Calculated properties

Q: What does ωB97M-V//ωB97X-D3(BJ) give for gaseous Al(iPr)Cl2 (name: dichloro(isopropyl)aluminium)?
A: The Al 3p contribution to the orbital occupied by the extra electron at the optimized anion geometry is 42 %, the Al 3s contribution to the orbital occupied by the extra electron at the optimized anion geometry is 26 %, the Cl 3p contribution to the orbital occupied by the extra electron at the optimized anion geometry is 12 %, the C 2p contribution to the orbital occupied by the extra electron at the optimized anion geometry is 7 %, the portion of the geometry-optimised anion's extra-electron orbital falling outside the shells occupied in the free atoms is 9 % and the r_rms of the extra electron's orbital in the relaxed anion is 2.1 Å.

Task: estimate the ωB97M-V//ωB97X-D3(BJ) result for gaseous AlMe2(NHtBu) (name: (tert-butylamido)dimethylaluminium) (remark: the ion is at best metastable).
Answer: Al 3p contribution to the orbital occupied by the extra electron at the optimized anion geometry 40 %, Al 3s contribution to the orbital occupied by the extra electron at the optimized anion geometry 15 %, H 1s contribution to the orbital occupied by the extra electron at the optimized anion geometry 7 %, N 2p contribution to the orbital occupied by the extra electron at the optimized anion geometry 5 %, C 2s contribution to the orbital occupied by the extra electron at the optimized anion geometry 5 % and C 2p contribution to the orbital occupied by the extra electron at the optimized anion geometry 4 %